amorphous multicomponent oxide with In, Ga and Zn cations in a mole ratio of 3:1:1, H atom (neighbours Zn at 1.92 Å (which has 4 O), In at 1.95 Å (5 O), In at 2.11 Å (5 O); nearest O at 2.39 and 2.39 Å) at interstitial H (charge -1; as H on metal; nearest metals Zn at 1.9 Å, In at 1.9 Å, In at 2.1 Å, In at 3.1 Å and In at 3.2 Å)
functional: LAK on r2SCAN geometries
remark: such values missed their lab check, which had only other elements; a learned potential made the glass; usually not the lowest form at this charge; includes a lasting rearrangement of the glass
quadrupole coupling C_Q of ²H: -0.028 MHz
field-gradient asymmetry η: 0.63

amorphous ternary oxide containing gallium and zinc in a mole ratio of 1 to 1, H atom (neighbours Zn at 1.68 Å (which has 4 O), Ga at 1.80 Å (5 O); nearest O at 2.51 and 2.53 Å) at interstitial H (charge -1; as H on metal; nearest metals Zn at 1.7 Å, Ga at 1.8 Å, Zn at 3.1 Å, Zn at 3.2 Å and Ga at 3.2 Å)
functional: r²SCAN
remark: such values missed their lab check, which had only other elements; a learned potential made the glass; usually not the lowest form at this charge
quadrupole coupling C_Q of ²H: 0.046 MHz
field-gradient asymmetry η: 0.66

amorphous multicomponent oxide with In, Ga and Zn cations in a mole ratio of 4:1:1, H atom (neighbours In at 1.86 Å (which has 4 O), In at 2.02 Å (5 O); nearest O at 2.47 and 2.57 Å) at interstitial H (charge -1; as H on metal; nearest metals In at 1.9 Å, In at 2.0 Å, In at 2.7 Å, In at 2.9 Å and In at 3.5 Å)
functional: LAK on r2SCAN geometries
remark: such values missed their lab check, which had only other elements; a learned potential made the glass; usually not the lowest form at this charge
quadrupole coupling C_Q of ²H: 0.038 MHz
field-gradient asymmetry η: 0.82

amorphous ternary oxide containing indium and gallium in a mole ratio of 1 to 2, H atom (neighbours Ga at 1.74 Å (which has 4 O), In at 1.95 Å (5 O), In at 2.45 Å (5 O); nearest O at 2.33 and 2.41 Å) at interstitial H (charge -1; as H on metal; nearest metals Ga at 1.7 Å, In at 1.9 Å, In at 2.4 Å, Ga at 2.9 Å and Ga at 3.4 Å)
functional: r²SCAN
remark: such values missed their lab check, which had only other elements; a learned potential made the glass; usually not the lowest form at this charge
quadrupole coupling C_Q of ²H: -0.039 MHz
field-gradient asymmetry η: 0.55

amorphous multicomponent oxide with In, Ga and Zn cations in a mole ratio of 2:1:2, H atom (of a hydroxyl; nearest O at 0.968 and 2.09 Å; its O has Zn at 2.03 Å (which has 5 O), Zn at 2.20 Å (4 O), In at 2.28 Å (5 O)) at interstitial H (charge +1; as a hydroxyl; nearest metals Zn at 2.5 Å, Zn at 2.6 Å, In at 2.8 Å, In at 2.8 Å and In at 3.2 Å)
functional: LAK on r2SCAN geometries
remark: such values missed their lab check, which had only other elements; a learned potential made the glass; includes a lasting rearrangement of the glass
quadrupole coupling C_Q of ²H: 0.293 MHz
field-gradient asymmetry η: 0.01

amorphous ternary oxide containing gallium and zinc in a mole ratio of 1 to 5, H atom (neighbours Zn at 1.68 Å (which has 3 O), Zn at 1.73 Å (3 O); nearest O at 2.53 and 2.75 Å) at an O vacancy holding one H (charge -1; as H on metal; the missing O was bonded to 4 Zn; nearest metals Zn at 1.6 Å, Zn at 1.7 Å, Zn at 1.7 Å, Zn at 2.2 Å and Zn at 3.5 Å)
functional: LAK on r2SCAN geometries
remark: such values missed their lab check, which had only other elements; a learned potential made the glass; metals trap two of the electrons, and in HSE06 such forms are almost never as stable as charge +1
quadrupole coupling C_Q of ²H: -0.040 MHz
field-gradient asymmetry η: 0.63

amorphous Ga2O3, H atom (of a hydroxyl; nearest O at 0.988 and 1.63 Å; its O has Ga at 1.96 Å (which has 5 O), Ga at 1.99 Å (5 O)) at interstitial H (charge -1; as a hydroxyl; nearest metals Ga at 2.4 Å, Ga at 2.6 Å, Ga at 2.6 Å, Ga at 2.7 Å and Ga at 2.8 Å)
functional: HSE06 on r2SCAN geometries
remark: such values missed their lab check, which had only other elements; a learned potential made the glass; metals trap two of the electrons; includes a lasting rearrangement of the glass
quadrupole coupling C_Q of ²H: 0.218 MHz
field-gradient asymmetry η: 0.04

amorphous ternary oxide containing indium and gallium in a mole ratio of 1 to 5, H atom (neighbours Ga at 1.68 Å (which has 3 O), Ga at 1.68 Å (3 O); nearest O at 2.68 and 2.70 Å; H at 2.23 Å) at an O vacancy holding two H (charge 0; as two H on metals; the missing O was bonded to 3 Ga; nearest metals Ga at 1.9 Å, Ga at 2.0 Å, Ga at 2.1 Å, Ga at 3.7 Å and Ga at 3.9 Å)
functional: r²SCAN
remark: such values missed their lab check, which had only other elements; a learned potential made the glass
quadrupole coupling C_Q of ²H: 0.086 MHz
field-gradient asymmetry η: 0.25

amorphous In-Zn oxide (In:Zn = 5:1), H atom (neighbours In at 1.82 Å (which has 4 O), In at 1.97 Å (5 O); nearest O at 2.50 and 2.70 Å) at an O vacancy holding one H (charge -1; as H on metal; the missing O was bonded to 4 In; nearest metals In at 2.0 Å, In at 2.2 Å, In at 2.3 Å, In at 2.4 Å and Zn at 3.3 Å)
functional: HSE06 on r2SCAN geometries
remark: such values missed their lab check, which had only other elements; a learned potential made the glass; it may ionize in a larger cell; metals trap two of the electrons, and in HSE06 such forms are almost never as stable as charge +1
quadrupole coupling C_Q of ²H: 0.062 MHz
field-gradient asymmetry η: 0.17

amorphous ternary oxide containing indium and gallium in a mole ratio of 2 to 1, H atom (of a hydroxyl; nearest O at 0.994 and 1.74 Å; its O has Ga at 1.92 Å (which has 4 O), Ga at 2.17 Å (5 O), In at 2.37 Å (6 O)) at interstitial H (charge +1; as a hydroxyl; nearest metals Ga at 2.2 Å, Ga at 2.5 Å, In at 2.7 Å, In at 2.8 Å and Ga at 2.8 Å)
functional: LAK on r2SCAN geometries
remark: such values missed their lab check, which had only other elements; a learned potential made the glass
quadrupole coupling C_Q of ²H: 0.206 MHz
field-gradient asymmetry η: 0.11

amorphous In-Ga-Zn oxide (In:Ga:Zn = 4:2:3), H atom (neighbours Zn at 1.64 Å (which has 3 O), In at 2.03 Å (4 O); nearest O at 2.68 and 2.77 Å) at an O vacancy holding one H (charge -1; as H on metal; the missing O was bonded to 2 In and 2 Zn; nearest metals In at 1.7 Å, In at 2.1 Å, Zn at 2.3 Å, Zn at 2.3 Å and In at 3.2 Å)
functional: r²SCAN
remark: such values missed their lab check, which had only other elements; a learned potential made the glass; metals trap two of the electrons, and in HSE06 such forms are almost never as stable as charge +1
quadrupole coupling C_Q of ²H: 0.064 MHz
field-gradient asymmetry η: 0.14

amorphous ternary oxide containing indium and zinc in a mole ratio of 1 to 1, H atom (neighbours Zn at 1.68 Å (which has 3 O), In at 2.08 Å (5 O); nearest O at 2.74 and 2.76 Å) at an O vacancy holding one H (charge +1; as H on metal; the missing O was bonded to 2 In and 2 Zn; nearest metals Zn at 1.9 Å, In at 2.1 Å, Zn at 2.6 Å, In at 3.0 Å and In at 3.6 Å)
functional: HSE06 on r2SCAN geometries
remark: such values missed their lab check, which had only other elements; a learned potential made the glass
quadrupole coupling C_Q of ²H: 0.047 MHz
field-gradient asymmetry η: 0.36

amorphous multicomponent oxide with In, Ga and Zn cations in a mole ratio of 2:3:1, H atom (neighbours In at 1.74 Å (which has 4 O); nearest O at 2.67 and 2.84 Å) at interstitial H (charge -1; as H on metal; nearest metals In at 1.7 Å, Zn at 2.7 Å, Zn at 2.9 Å, Ga at 3.3 Å and Ga at 3.8 Å)
functional: LAK on r2SCAN geometries
remark: such values missed their lab check, which had only other elements; a learned potential made the glass; usually not the lowest form at this charge; includes a lasting rearrangement of the glass
quadrupole coupling C_Q of ²H: 0.061 MHz
field-gradient asymmetry η: 0.14

amorphous multicomponent oxide with In, Ga and Zn cations in a mole ratio of 5:1:6, H atom (of a hydroxyl; nearest O at 0.974 and 2.02 Å; its O has In at 2.23 Å (which has 6 O), In at 2.30 Å (6 O), In at 2.48 Å (6 O)) at interstitial H (charge +1; as a hydroxyl; nearest metals In at 2.6 Å, Zn at 2.7 Å, In at 2.8 Å, In at 2.8 Å and Ga at 2.9 Å)
functional: LAK on r2SCAN geometries
remark: such values missed their lab check, which had only other elements; a learned potential made the glass
quadrupole coupling C_Q of ²H: 0.272 MHz
field-gradient asymmetry η: 0.02

amorphous ternary oxide containing indium and zinc in a mole ratio of 1 to 3, H atom (neighbours Zn at 1.65 Å (which has 4 O), Zn at 1.68 Å (3 O); nearest O at 2.53 and 2.75 Å) at an O vacancy with one H 3.7 Å away (charge -1; as H on metal; the missing O was bonded to 4 Zn; the metals nearest to the vacant site are Zn at 1.3 Å, Zn at 1.7 Å, Zn at 1.7 Å, Zn at 2.8 Å and In at 3.3 Å)
functional: LAK on r2SCAN geometries
remark: such values missed their lab check, which had only other elements; a learned potential made the glass; it may ionize in a larger cell; metals trap two of the electrons, and in HSE06 such forms are almost never as stable as charge +1; includes a lasting rearrangement of the glass
quadrupole coupling C_Q of ²H: 0.066 MHz
field-gradient asymmetry η: 0.43

amorphous ternary oxide containing gallium and zinc in a mole ratio of 2 to 1, H atom (neighbours Ga at 1.69 Å (which has 4 O), Zn at 2.02 Å (3 O), Ga at 2.10 Å (4 O); nearest O at 2.43 and 2.45 Å) at an O vacancy with one H 2.0 Å away (charge -1; as H on metal; the missing O was bonded to 2 Ga and 2 Zn; the metals nearest to the vacant site are Ga at 1.5 Å, Zn at 1.6 Å, Ga at 2.0 Å, Zn at 2.7 Å and Zn at 2.8 Å)
functional: LAK on r2SCAN geometries
remark: such values missed their lab check, which had only other elements; a learned potential made the glass; metals trap two of the electrons
quadrupole coupling C_Q of ²H: 0.040 MHz
field-gradient asymmetry η: 0.36

amorphous In-Ga-Zn oxide (In:Ga:Zn = 1:3:2), H atom (neighbours Ga at 1.55 Å (which has 3 O); nearest O at 2.49 and 2.52 Å) at an O vacancy with one H 3.9 Å away (charge -1; as H on metal; the missing O was bonded to 2 Ga and 1 Zn; the metals nearest to the vacant site are Zn at 1.2 Å, Ga at 1.8 Å, Ga at 2.2 Å, Zn at 3.1 Å and Zn at 3.6 Å)
functional: HSE06 on r2SCAN geometries
remark: such values missed their lab check, which had only other elements; a learned potential made the glass; metals trap two of the electrons, and in HSE06 such forms are almost never as stable as charge +1; includes a lasting rearrangement of the glass
quadrupole coupling C_Q of ²H: 0.077 MHz
field-gradient asymmetry η: 0.10

amorphous ternary oxide containing gallium and zinc in a mole ratio of 5 to 1, H atom (neighbours Ga at 1.68 Å (which has 4 O), Ga at 1.79 Å (4 O); nearest O at 2.43 and 2.60 Å) at an O vacancy holding two H (charge +2; as one H on metal and a hydroxyl; the missing O was bonded to 3 Ga; nearest metals Ga at 1.9 Å, Ga at 2.0 Å, Ga at 2.1 Å, Zn at 3.0 Å and Ga at 3.1 Å)
functional: HSE06 on r2SCAN geometries
remark: such values missed their lab check, which had only other elements; a learned potential made the glass
quadrupole coupling C_Q of ²H: 0.073 MHz
field-gradient asymmetry η: 0.36

amorphous In-Ga-Zn oxide (In:Ga:Zn = 1:3:6), H atom (neighbours Zn at 1.61 Å (which has 3 O), Zn at 1.87 Å (4 O); nearest O at 2.69 and 2.83 Å) at an O vacancy holding one H (charge -1; as H on metal; the missing O was bonded to 2 Ga and 2 Zn; nearest metals Zn at 1.8 Å, Zn at 2.2 Å, Ga at 2.7 Å, Ga at 3.1 Å and Ga at 3.4 Å)
functional: r²SCAN
remark: such values missed their lab check, which had only other elements; a learned potential made the glass; it may ionize in a larger cell; metals trap two of the electrons, and in HSE06 such forms are almost never as stable as charge +1
quadrupole coupling C_Q of ²H: 0.069 MHz
field-gradient asymmetry η: 0.11

amorphous phase of InGaZnO4 (3 K/ps quench), H atom (neighbours Zn at 1.65 Å (which has 3 O), Zn at 1.89 Å (4 O); nearest O at 2.58 and 2.71 Å) at an O vacancy holding one H (charge -1; as H on metal; the missing O was bonded to 2 Ga and 2 Zn; nearest metals Ga at 1.6 Å, Zn at 1.7 Å, Zn at 2.0 Å, Ga at 2.5 Å and Zn at 3.4 Å)
functional: r²SCAN
remark: such values missed their lab check, which had only other elements; a learned potential made the glass; it may ionize in a larger cell; metals trap two of the electrons, and in HSE06 such forms are almost never as stable as charge +1
quadrupole coupling C_Q of ²H: 0.064 MHz
field-gradient asymmetry η: 0.12

amorphous ternary oxide containing indium and zinc in a mole ratio of 1 to 5, H atom (neighbours Zn at 1.66 Å (which has 3 O), Zn at 1.76 Å (4 O), Zn at 2.22 Å (4 O); nearest O at 2.39 and 2.55 Å) at interstitial H (charge -1; as H on metal; nearest metals Zn at 1.7 Å, Zn at 1.8 Å, Zn at 2.2 Å, Zn at 2.7 Å and Zn at 2.7 Å)
functional: HSE06 on r2SCAN geometries
remark: such values missed their lab check, which had only other elements; a learned potential made the glass; usually not the lowest form at this charge
quadrupole coupling C_Q of ²H: 0.049 MHz
field-gradient asymmetry η: 0.66

amorphous multicomponent oxide with In, Ga and Zn cations in a mole ratio of 5:1:3, H atom (of a hydroxyl; nearest O at 1.102 and 1.32 Å; its O has Ga at 1.91 Å (which has 5 O), Zn at 2.00 Å (4 O), Zn at 2.10 Å (5 O)) at interstitial H (charge -1; as a hydroxyl; nearest metals Ga at 2.3 Å, Zn at 2.4 Å, In at 2.7 Å, Zn at 2.8 Å and In at 2.9 Å)
functional: HSE06 on r2SCAN geometries
remark: such values missed their lab check, which had only other elements; a learned potential made the glass; it may ionize in a larger cell; metals trap two of the electrons, and in HSE06 such forms are almost never as stable as charge +1; includes a lasting rearrangement of the glass
quadrupole coupling C_Q of ²H: 0.056 MHz
field-gradient asymmetry η: 0.20

amorphous multicomponent oxide with In, Ga and Zn cations in a mole ratio of 3:1:2, H atom (of a hydroxyl; nearest O at 0.968 and 2.30 Å; its O has Zn at 1.89 Å (which has 4 O), Zn at 1.97 Å (5 O)) at interstitial H (charge -1; as a hydroxyl; nearest metals Zn at 2.4 Å, Zn at 2.5 Å, Ga at 2.9 Å, Ga at 3.2 Å and In at 3.3 Å)
functional: LAK on r2SCAN geometries
remark: such values missed their lab check, which had only other elements; a learned potential made the glass; it may ionize in a larger cell; metals trap two of the electrons, and in HSE06 such forms are almost never as stable as charge +1; includes a lasting rearrangement of the glass
quadrupole coupling C_Q of ²H: 0.294 MHz
field-gradient asymmetry η: 0.06

amorphous multicomponent oxide with In, Ga and Zn cations in a mole ratio of 1:2:1, H atom (of a hydroxyl; nearest O at 1.005 and 1.61 Å; its O has Ga at 1.88 Å (which has 4 O), In at 2.11 Å (4 O)) at interstitial H (charge +1; as a hydroxyl; nearest metals Ga at 2.4 Å, Ga at 2.5 Å, In at 2.6 Å, Ga at 2.7 Å and In at 3.0 Å)
functional: HSE06 on r2SCAN geometries
remark: such values missed their lab check, which had only other elements; a learned potential made the glass
quadrupole coupling C_Q of ²H: 0.177 MHz
field-gradient asymmetry η: 0.09